Relaxed structures from a DFT study of perovskite SrHfO3 with 1 Bi for Sr and 1 Na for Sr in 8 formula units; lowest arrangement found, stress-free

They can include metastable forms, forms that only their symmetry keeps from distorting, and reference structures, such as a clean host or a free molecule. Many lattices were held, and may come from another functional. Learned potentials proposed many of the starting structures, and made any amorphous part.

A crystal, started in the perovskite structure (BiHf8NaSr6O24), loosely relaxed in PBEsol with the lattice free:
{"group": "Pm", "cell": {"a": 8.105, "b": 8.128, "c": 8.167, "beta": 90.4}, "sites": [["Bi", "1b", 0.5188, 0.5, 0.9756], ["Hf", "2c", 0.2466, 0.2486, 0.7469], ["Hf", "2c", 0.2542, 0.2526, 0.2476], ["Hf", "2c", 0.7521, 0.2514, 0.2578], ["Hf", "2c", 0.7543, 0.2451, 0.7481], ["Na", "1b", 0.0138, 0.5, 0.483], ["O", "1a", 0.2005, 0, 0.7216], ["O", "1a", 0.2738, 0, 0.2886], ["O", "1a", 0.7136, 0, 0.223], ["O", "1a", 0.777, 0, 0.8085], ["O", "1b", 0.2253, 0.5, 0.2101], ["O", "1b", 0.3078, 0.5, 0.7776], ["O", "1b", 0.6877, 0.5, 0.7425], ["O", "1b", 0.7917, 0.5, 0.2822], ["O", "2c", 0.0002, 0.2152, 0.2147], ["O", "2c", 0.2174, 0.2834, 0.5006], ["O", "2c", 0.2846, 0.212, 0.9994], ["O", "2c", 0.4996, 0.2063, 0.7222], ["O", "2c", 0.502, 0.2776, 0.297], ["O", "2c", 0.7056, 0.2926, 0.0047], ["O", "2c", 0.7828, 0.2073, 0.506], ["O", "2c", 0.9981, 0.2864, 0.7981], ["Sr", "1a", 0.0179, 0, 0.4732], ["Sr", "1a", 0.0237, 0, 0.9947], ["Sr", "1a", 0.5108, 0, 0.9855], ["Sr", "1a", 0.5109, 0, 0.4871], ["Sr", "1b", 0.4785, 0.5, 0.5066], ["Sr", "1b", 0.9875, 0.5, 0.018]]}

A crystal, started in the perovskite structure (BiHf8NaSr6O24), loosely relaxed in PBEsol with the lattice free:
{"group": "Pm", "cell": {"a": 8.07, "b": 8.144, "c": 8.17, "beta": 90.27}, "sites": [["Bi", "1b", 0.4884, 0.5, 0.04], ["Hf", "2c", 0.2438, 0.2418, 0.2542], ["Hf", "2c", 0.2488, 0.2496, 0.752], ["Hf", "2c", 0.747, 0.2513, 0.7597], ["Hf", "2c", 0.753, 0.2448, 0.2548], ["Na", "1a", 0.9937, 0, 0.9981], ["O", "1a", 0.2147, 0, 0.1982], ["O", "1a", 0.2944, 0, 0.7744], ["O", "1a", 0.7197, 0, 0.7277], ["O", "1a", 0.802, 0, 0.2682], ["O", "1b", 0.2074, 0.5, 0.7223], ["O", "1b", 0.311, 0.5, 0.2657], ["O", "1b", 0.6887, 0.5, 0.244], ["O", "1b", 0.7909, 0.5, 0.7675], ["O", "2c", 0.2097, 0.2183, 0.5], ["O", "2c", 0.292, 0.2921, 0.0021], ["O", "2c", 0.4977, 0.2024, 0.2845], ["O", "2c", 0.4982, 0.2789, 0.7064], ["O", "2c", 0.6994, 0.2405, 0.0061], ["O", "2c", 0.7839, 0.2701, 0.5036], ["O", "2c", 0.9995, 0.3085, 0.2247], ["O", "2c", 0.9997, 0.2138, 0.7912], ["Sr", "1a", 0.4907, 0, 0.5209], ["Sr", "1a", 0.4921, 0, 0.0187], ["Sr", "1a", 0.9808, 0, 0.5335], ["Sr", "1b", 0.0125, 0.5, 0.9865], ["Sr", "1b", 0.5144, 0.5, 0.5019], ["Sr", "1b", 0.9965, 0.5, 0.497]]}

A crystal, started in the perovskite structure (1 Bi, 8 Hf, 1 Na, 24 O and 6 Sr atoms), relaxed in PBEsol with the lattice free:
40
Lattice="8.1315 -0.0006 -0.0016 -0.0005 8.1236 0.0495 -0.0016 0.0495 8.1097" pbc="T T T"
O 2.217 1.645 0.021
O 5.906 1.569 0.009
Na 3.991 4.095 0.042
O 1.702 6.376 0.04
Sr 0.004 0.109 0.177
Sr 0.034 4.235 0.171
O 8.113 2.29 1.704
O 2.32 4.07 1.793
O 5.759 4.057 1.76
O 4.055 6.53 1.872
Hf 2.021 2.046 2.038
Hf 6.074 2.058 2.011
Hf 2.02 6.103 2.086
Hf 6.076 6.074 2.071
O 8.114 5.717 2.272
O 4.058 1.756 2.361
O 1.647 8.126 2.437
O 6.45 8.115 2.496
Sr 4.035 3.958 3.892
Sr 4.043 7.991 4.015
O 1.759 2.35 4.078
O 6.415 2.313 4.069
O 2.371 5.798 4.101
O 5.766 5.755 4.097
Sr 0.011 4.165 4.221
Bi 7.982 0.228 4.272
O -0.001 6.446 5.653
O 5.915 8.155 5.707
O 2.351 0.036 5.806
O 4.077 2.391 5.879
Hf 2.056 2.089 6.123
Hf 6.07 2.115 6.141
Hf 2.053 6.122 6.124
Hf 6.07 6.091 6.13
O 0 1.633 6.224
O 1.636 4.104 6.361
O 6.535 4.094 6.365
O 4.073 5.962 6.481
Sr 4.022 8.081 8.032
O 6.414 6.448 8.144

A crystal, started in the perovskite structure (1 Bi, 8 Hf, 1 Na, 24 O and 6 Sr atoms), relaxed in r2SCAN+rVV10 with the lattice free:
40
Lattice="8.1538 0.0016 -0.005 0.0017 8.1218 0.0364 -0.005 0.0364 8.1123" pbc="T T T"
O 2.175 1.682 0.009
Na 3.976 4.093 0.046
O 1.715 6.366 0.028
Sr 0.013 0.103 0.171
Sr 0.052 4.215 0.169
O 5.779 4.055 1.723
O 8.134 2.297 1.76
O 2.324 4.07 1.774
O 4.07 6.495 1.869
Hf 2.025 2.043 2.039
Hf 6.09 2.058 2.006
Hf 2.028 6.098 2.075
Hf 6.09 6.065 2.053
O 4.071 1.74 2.289
O 8.137 5.733 2.261
O 1.703 8.123 2.376
O 6.438 8.11 2.485
Sr 4.047 3.952 3.892
Sr 4.042 8.002 3.99
O 6.356 2.336 4.065
O 1.847 2.369 4.072
O 5.811 5.746 4.09
O 2.364 5.805 4.095
Sr 0.014 4.136 4.198
Bi 7.94 0.163 4.307
O 8.151 6.439 5.671
O 5.966 8.142 5.659
O 2.364 0.027 5.828
O 4.089 2.378 5.928
Hf 2.062 2.08 6.112
Hf 6.08 2.118 6.138
Hf 2.065 6.109 6.12
Hf 6.075 6.064 6.135
O -0.003 1.624 6.165
O 1.642 4.096 6.346
O 6.557 4.084 6.368
O 4.086 5.936 6.472
O 5.961 1.601 8.11
O 6.421 6.45 8.133
Sr 4.014 8.1 8.065

A crystal, started in the perovskite structure (BiHf8NaSr6O24), relaxed in LDA with the lattice free:
{"group": "Pm", "cell": {"a": 8.043, "b": 8.051, "c": 8.052, "beta": 90.76}, "sites": [["Bi", "1a", 0.4809, 0, 0.0268], ["Hf", "2c", 0.2446, 0.2524, 0.2535], ["Hf", "2c", 0.2496, 0.2526, 0.7473], ["Hf", "2c", 0.7491, 0.2514, 0.748], ["Hf", "2c", 0.752, 0.2518, 0.252], ["Na", "1b", 0.0011, 0.5, 0.5029], ["O", "1a", 0.2307, 0, 0.1953], ["O", "1a", 0.3128, 0, 0.7904], ["O", "1a", 0.7231, 0, 0.7009], ["O", "1a", 0.7906, 0, 0.2826], ["O", "1b", 0.2036, 0.5, 0.7241], ["O", "1b", 0.2738, 0.5, 0.2941], ["O", "1b", 0.7062, 0.5, 0.2138], ["O", "1b", 0.776, 0.5, 0.8081], ["O", "2c", 0.0004, 0.208, 0.7868], ["O", "2c", 0.2183, 0.1961, 0.4998], ["O", "2c", 0.2905, 0.2861, 0.9997], ["O", "2c", 0.4989, 0.2122, 0.2837], ["O", "2c", 0.4995, 0.2934, 0.7078], ["O", "2c", 0.6986, 0.2, 0.9979], ["O", "2c", 0.7856, 0.2917, 0.4994], ["O", "2c", 0.9978, 0.2735, 0.1951], ["Sr", "1a", 0.4814, 0, 0.5099], ["Sr", "1a", 0.9777, 0, 0.0145], ["Sr", "1a", 0.9822, 0, 0.5224], ["Sr", "1b", 0.0226, 0.5, 0.9877], ["Sr", "1b", 0.5104, 0.5, 0.9789], ["Sr", "1b", 0.5207, 0.5, 0.4833]]}
